Calculations on IrCl(CO)3* dissociation into IrCl(CO)2* and CO* on Si-precovered Ir(111) (7.8 Si/nm²) (1.03 nm² cell) with r²SCAN+rVV10//rev-vdW-DF2 (remark: the same calculation in rev-vdW-DF2 missed its lab check on clean surfaces' barriers; the barrier may be far too high, as the path may not begin at the reactant's lowest pose; only an estimate, as no saddle converged) yield an energy of the transition state relative to the gas-phase reactant of -2.61 eV and an energy of the transition state less that on the clean surface, both relative to the gas of 1.32 eV.
With RPBE//rev-vdW-DF2, we obtain for the reaction Ru(C6H6)(chd)* → Ru(C6H6)* + chd* on Ru(10-15) precovered with 5.9 NH per nm² (1.69 nm² cell, chd: 1,3-cyclohexadiene) (remark: the barrier may be far too high, as the path may not begin at the reactant's lowest pose; the layer rearranges into a higher form than its reference, and a lower one may exist; the search may have missed a lower arrangement of the layer; DFT didn't follow the whole path) an energy of the transition state relative to the gas-phase reactant of 2.00 eV.
Calculations on the reaction Mo(PhMe)2* → Mo(cyclo[C(CH2)CHCHCHCHCH])(PhMe)* + H* on Mo(110) precovered with 9.1 O per nm² (1.75 nm² cell) with optB88-vdW//rev-vdW-DF2 (remark: the same calculation in rev-vdW-DF2 missed its lab check on clean surfaces' barriers; the barrier may be too high, as the path starts above the reactants' lowest state; the layer rearranges into a higher form than its reference, and a lower one may exist; any barrier to entering the layer is left out) yield an energy of the transition state relative to the gas-phase reactant of -0.36 eV.
Calculations on the reaction Rh(acac)(cod)* → Rh(CH3C(O)CHC(CH2)O)(cod)* + H* on Rh(111) precovered with 5.1 O per nm² (1.57 nm² cell, acac: acetylacetonate, cod: 1,5-cyclooctadiene) with rev-vdW-DF2 (remark: this method missed its lab check on clean surfaces' barriers; any barrier to entering the layer is left out) yield an energy of the transition state relative to the gas-phase reactant of -1.32 eV.